* monoclinic InAlPAs in Pm, point defect Al<sub>i</sub><sup>×</sup>, 24-atom cell, μ<sub>i</sub> = μ<sub>i</sub>(pure element): DFT (PBEsol) (remark: doubtful) formation enthalpy 2.84 eV
* trigonal Al<sub>2</sub>AsBi in P3m1, point defect V<sub>Al</sub><sup>×</sup> (next to 1 As and 3 Bi), 36-atom cell, μ<sub>i</sub> = μ<sub>i</sub>(pure element): DFT (PBE) (remark: doubtful) formation enthalpy 0.82 eV
* Al3As2Sb in I-4m2, neutral Al vacancy (next to 4 As), 54-atom cell, from the pure elements: revTPSS (remark: doubtful: it includes the strain energy of another functional's geometry) formation enthalpy 3.46 eV
* rhombohedral Cd<sub>3</sub>HgZn<sub>4</sub>Se<sub>8</sub> in R3m, point defect Cd<sub>i</sub><sup>×</sup>, 32-atom cell, μ<sub>i</sub> = μ<sub>i</sub>(pure element): r²SCAN+SOC (remark: doubtful: it includes the strain energy of another functional's geometry) formation enthalpy 1.20 eV
* monoclinic Ge<sub>5</sub>Si<sub>11</sub> in Pm, point defect Ge<sub>i</sub><sup>×</sup>, silicon-rich, 32 atoms/cell: PET-OMat-S (machine-learned potential) formation enthalpy 3.54 eV
* orthorhombic calcium iodide in Pnnm, point defect Ca<sub>i</sub><sup>×</sup>, calcium-rich, 24 atoms/cell: r²SCAN+rVV10 (remark: doubtful: it includes the strain energy of another functional's geometry) formation enthalpy 1.29 eV
* Nb2SSe3 in P3m1, neutral Nb vacancy (next to 6 Se), 24-atom cell, from the pure elements: r²SCAN+D3(BJ) formation enthalpy 4.60 eV
* trigonal calcium zirconate in P3m1, point defect O<sub>i</sub><sup>×</sup>, +2% biaxial epitaxial strain on (0001) (ordered-phase indexing), 30-atom simulation cell, elemental phases as reference: vdW-DF (remark: doubtful: it includes the strain energy of another functional's geometry) formation enthalpy 1.13 eV
* orthorhombic Ta<sub>2</sub>AsP in Imm2, point defect Ta<sub>i</sub><sup>×</sup>, 36-atom cell, μ<sub>i</sub> = μ<sub>i</sub>(pure element): r2SCAN meta-GGA (remark: doubtful: it includes the strain energy of another functional's geometry) formation enthalpy 6.75 eV
* cubic ZnCd<sub>3</sub>O<sub>4</sub> in P-43m, point defect V<sub>Cd</sub><sup>×</sup>, 32-atom cell, μ<sub>i</sub> = μ<sub>i</sub>(pure element): PBE+D3(BJ) (remark: doubtful: it includes the strain energy of another functional's geometry) formation enthalpy 5.45 eV
* Ni3Sn-type ZrNi<sub>3</sub>, point defect Zr<sub>Ni</sub><sup>×</sup>, nickel-rich, 24 atoms/cell: MACE-MPA-0 (machine-learned potential) formation enthalpy 3.43 eV
* Ag3O4 in P21/c, neutral O vacancy (site 1 of 2), 28-atom cell, Ag-rich: DFT (PBEsol) formation enthalpy 0.91 eV
* SrPbGe2O6 in P4/mmm, neutral Ge vacancy, 30-atom cell, from the pure elements: SevenNet-l3i5 (machine-learned potential) formation enthalpy 4.51 eV
* cubic Ru<sub>3</sub>Pt in Pm-3m, point defect Ru<sub>Pt</sub><sup>×</sup>, platinum-rich, 32 atoms/cell: TPSS (remark: doubtful: it includes the strain energy of another functional's geometry) formation enthalpy 0.09 eV
* rhombohedral HfNb<sub>2</sub>VC<sub>4</sub> in R3m, point defect v<sub>Nb</sub><sup>×</sup> (site 1 of 2), 32-atom cell, μ<sub>i</sub> = μ<sub>i</sub>(pure element): DFT-LDA (remark: doubtful: it includes the strain energy of another functional's geometry) formation enthalpy 5.68 eV
* GaAlSb2 in P3m1, neutral Ga vacancy (site 2 of 3), 36-atom cell, from the pure elements: PET-OMat-S+D3(BJ) (machine-learned potential) formation enthalpy 2.07 eV
* orthorhombic TaNb<sub>2</sub>BiO<sub>10</sub> in Amm2, point defect Ta<sub>Nb</sub><sup>×</sup> (site 2 of 2), 28-atom cell, μ<sub>i</sub> = μ<sub>i</sub>(pure element): DFT (PBE) formation enthalpy -0.57 eV
* orthorhombic Mg<sub>2</sub>Cd<sub>2</sub>Se<sub>3</sub>Te in Pmm2, point defect O<sub>i</sub><sup>×</sup>, 32-atom cell, μ<sub>i</sub> = μ<sub>i</sub>(pure element): DFT (PBE) formation enthalpy -1.18 eV
* rhombohedral MgZnO<sub>2</sub> in R-3m, point defect Zn<sub>Mg</sub><sup>×</sup>, -1.6% equibiaxial strain in (0001) ∥ cubic {111}, supercell size: 28 atoms, pure elemental reservoirs: DFT (PBE) formation enthalpy 2.91 eV
* rhombohedral B<sub>2</sub>Al<sub>3</sub>P<sub>4</sub>As in R3m, point defect B<sub>Al</sub><sup>×</sup> (site 3 of 3), 40-atom cell, μ<sub>i</sub> = μ<sub>i</sub>(pure element): SevenNet-0 (machine-learned potential) formation enthalpy 0.41 eV
* rhombohedral LiAgTa<sub>2</sub>O<sub>6</sub> in R3, point defect V<sub>Ta</sub><sup>×</sup> (site 2 of 2), 40-atom cell, μ<sub>i</sub> = μ<sub>i</sub>(pure element): DFT (PBEsol) formation enthalpy 13.17 eV
* cubic potassium antimonide, point defect V<sub>K</sub><sup>×</sup> (next to 4 K and 4 Sb), potassium-rich, 32 atoms/cell: DFT (PBEsol) (remark: doubtful) formation enthalpy 0.56 eV
* SnS2, neutral Sn-on-S antisite in a sheet, 36-atom cell, Sn-rich: PET-MAD-S 1.6+D3(BJ) (machine-learned potential) formation enthalpy 1.45 eV
* palladium selenite, point defect V<sub>Se</sub><sup>×</sup> in a sheet, 20-atom cell, μ<sub>i</sub> = μ<sub>i</sub>(pure element): MACE-MPA-0 (machine-learned potential) formation enthalpy 3.29 eV